DFT results

r2SCAN gives a Ca<sub>2</sub>Ir<sub>3</sub>O<sub>8</sub>(0001) slab (space group R-3m) (Ca termination above 3 O) a direction-averaged surface stress (tensile positive) of -0.7 N/m.
r2SCAN gives the (100) surface of La2Fe2Si2C (space group C2/m) (ending in half a plane of C over La) a direction-averaged surface stress (tensile positive) of 0.4 N/m.
r2SCAN gives a V<sub>2</sub>C(101) slab (space group Pnma) (V termination above V and V) a direction-averaged surface stress (tensile positive) of 1.4 N/m.
r2SCAN gives a Fe<sub>3</sub>N(010) slab (space group C222<sub>1</sub>) (N termination above 2 Fe) a direction-averaged surface stress (tensile positive) of 1.6 N/m.
r2SCAN gives the (001) surface of ScPtGa (space group Pnma) (ending in Sc over Pt) a direction-averaged surface stress (tensile positive) of 1.0 N/m.
r²SCAN+rVV10 predicts that a HgSn<sub>3</sub>SbP(10-1) slab (space group P2<sub>1</sub>/m) (Hg termination above Sn) has a direction-averaged surface stress (tensile positive) of -0.5 N/m.
r2SCAN predicts that the (0001) surface of LiScS2 (space group R-3m) (ending in half a plane of Li over S) has a direction-averaged surface stress (tensile positive) of -0.5 N/m.
r²SCAN+rVV10 gives a CuZn(OH)<sub>3</sub>Cl(10-1) slab (space group P2<sub>1</sub>/m) (Zn termination above Cl) a direction-averaged surface stress (tensile positive) of -0.3 N/m.
r2SCAN predicts that a MgPtSi(001) slab (space group Pnma) (Mg termination above Si) has a direction-averaged surface stress (tensile positive) of 0.9 N/m.
r2SCAN predicts that a Rh<sub>2</sub>Sn(210) slab (space group Pnma) (RhSn termination above Rh) has a direction-averaged surface stress (tensile positive) of 3.2 N/m.
r2SCAN predicts that a Hf<sub>2</sub>Ni<sub>3</sub>Si<sub>4</sub>(010) slab (space group Cmce) (Ni termination above Si) has a direction-averaged surface stress (tensile positive) of 1.6 N/m.
r2SCAN gives a FeCo<sub>2</sub>B(100) slab (space group Pnma) (Fe termination above B) a direction-averaged surface stress (tensile positive) of 3.0 N/m.
r²SCAN+rVV10 predicts that a Ba<sub>2</sub>As(001) slab (space group I4/mmm) (Ba termination above As) has a direction-averaged surface stress (tensile positive) of 1.0 N/m.
r2SCAN gives the (001) surface of BaHf2O5 (space group C2/m) (ending in half a plane of Ba over O) a direction-averaged surface stress (tensile positive) of 2.1 N/m.
r2SCAN predicts that a Mg<sub>4</sub>Ni(310) slab (space group I4/m) (Mg termination above Mg and Ni) has a direction-averaged surface stress (tensile positive) of 1.1 N/m.
r2SCAN predicts that a BiInO<sub>4</sub>(110) slab (space group P2/c) (2 O termination above BiIn) has a direction-averaged surface stress (tensile positive) of -0.8 N/m.